Sc2N [R-3m]; optB88-vdW; resistivity times mean free path, ρλ (in the basal plane) 9.802 10⁻¹⁶ Ω m²; resistivity times mean free path, ρλ (along c) 41.97 10⁻¹⁶ Ω m²
TiAu [P4/mmm]; DFT-r2SCAN; resistivity times mean free path, ρλ (in the basal plane) 5.070 10⁻¹⁶ Ω m²; resistivity times mean free path, ρλ (along c) 7.837 10⁻¹⁶ Ω m²
NiSi$_{2}$ [Fm$\bar{3}$m], +3.6% isotropic strain within the (111) plane; DFT-r2SCAN; resistivity times mean free path, ρλ (in the basal plane) 11.82 10⁻¹⁶ Ω m²; resistivity times mean free path, ρλ (along c) 15.08 10⁻¹⁶ Ω m²; energy relative to the unstrained cell 30.38 meV/atom; mean in-plane stress, positive in tension 9.850 GPa
SrCa$_{2}$Zn$_{3}$ [P4/mmm]; DFT-PBEsol; resistivity times mean free path, ρλ (in the basal plane) 11.64 10⁻¹⁶ Ω m²; resistivity times mean free path, ρλ (along c) 16.68 10⁻¹⁶ Ω m²; Poisson's ratio (Hill average) 0.228; longitudinal speed of sound in a polycrystal 3.969 km/s; transverse speed of sound in a polycrystal 2.355 km/s; elastic Debye temperature 265.6 K
NbRuMo [P3m1]; DFT-r2SCAN; resistivity times mean free path, ρλ (in the basal plane) 6.056 10⁻¹⁶ Ω m²; resistivity times mean free path, ρλ (along c) 5.519 10⁻¹⁶ Ω m²
Sc$_{2}$SbS [P$\bar{6}$m2]; DFT-r2SCAN; resistivity times mean free path, ρλ (in the basal plane) 19.38 10⁻¹⁶ Ω m²; resistivity times mean free path, ρλ (along c) 25.11 10⁻¹⁶ Ω m²
RhAl [P4/mmm]; LAK; resistivity times mean free path, ρλ (in the basal plane) 18.05 10⁻¹⁶ Ω m²; resistivity times mean free path, ρλ (along c) 18.31 10⁻¹⁶ Ω m²
Nb$_{2}$CuAl [I4/mmm]; DFT-r2SCAN; resistivity times mean free path, ρλ (in the basal plane) 8.288 10⁻¹⁶ Ω m²; resistivity times mean free path, ρλ (along c) 27.42 10⁻¹⁶ Ω m²